Computed values

SnGe₂SiTe₈ (P4̄, tetragonal) was studied in DFT (PBEsol), where its lattice constant a equals 6.036 Å, its lattice constant c equals 10.93 Å, its density equals 5.476 g/cm³, its mean distance to the nearest neighbour equals 2.581 Å and its mean distance from Te to its 2 nearest neighbours equals 2.626 Å.

Within r2SCAN meta-GGA, an isolated sheet of PtHfSe₂Te₂ (remark: doubtful) is found to have an electron affinity of 4.7 eV.

Within MS2, Sc4CNO2 (I4/mmm) is found to have a density of states within about 0.4 eV of the Fermi level of 0.193 states/eV per atom.

Within rVV10, V₂SnPtSe₈ (C2/m, monoclinic) is found to have a lattice constant a of 13.18 Å, a lattice constant b of 7.371 Å, a lattice constant c of 5.679 Å, a density of 6.308 g/cm³, a mean distance to the nearest neighbour of 2.577 Å and a β of the conventional cell of 90.00 °.

A neutral S vacancy (next to 2 Mg and 2 Zn) in MgZn2S3 (P31m) (36-atom cell) was studied in HSE06 hybrid DFT, where its theoretical widest gap near the Fermi level equals 3.186 eV and its theoretical gap between filled and empty levels equals 3.186 eV.

A (101̄0)-oriented surface of Zr₂Si (P6̄2m, hexagonal) (d_slab = 6.3 Å) was studied in HSEsol, where its work function equals 3.8 eV.

Within PET-OMAD-S (machine-learned potential), a (0 0 1)-oriented surface of InSc₂N (Cmcm, orthorhombic) (d_slab = 6.7 Å) is found to have a surface energy of 1.1 J/m².

Se replacing P (Se_{P}) in Fe₄MnB₂P (Fmmm, orthorhombic) (1/4 substitution) was studied in HSE06 hybrid DFT (remark: doubtful: it includes the strain energy of another functional's geometry), where its substitution energy equals 1.9 eV.

Within DFT (PBEsol), Ni₄PdPt₂ (R3m, rhombohedral) is found to have a formation energy of 0.1 eV per atom.

Within OFR2, In substituting for Cr in C15 NbCr2 (Fd-3m) (1 in 16) is found to have a density of states within about 0.4 eV of the Fermi level of 0.945 states/eV per atom.

Within HSE06 hybrid DFT, BiIn₂SbTe₄ (P2/m, monoclinic) is found to have a theoretical gap between filled and empty levels of 0.000 eV.

Al₂Zr₆P (P6̄2m, hexagonal) was studied in PET-OMat-S (machine-learned potential), where its formation energy equals -0.6 eV per atom.

A neutral Zn monovacancy (V_{Zn}) (3-fold site) in Zn₂GeSiN₄ (Pm, monoclinic) (32-atom supercell, referenced to the pure elements) was studied in r2SCAN meta-GGA, where its formation energy equals 4.5 eV.

H₃SeBr (R3m, rhombohedral) was studied in DFT-LDA (remark: doubtful: it relaxed to a cell whose proportions differ from the given one's by over 8%), where its elastic constant C44 equals 12.03 GPa and its Poisson's ratio (Hill average) equals 0.307.

Within r2SCAN meta-GGA, K₂BF₆ (Cm, monoclinic) is found to have a volume of 15 Å³ per atom.

Within rev-vdW-DF2, AlInB2Sb3As (Cm) is found to have a density of states within about 0.4 eV of the Fermi level of 0.165 states/eV per atom and an energy of mixing from In2B2Sb3As and Al2B2Sb3As in the P3m1 structure of 4.060 meV/atom.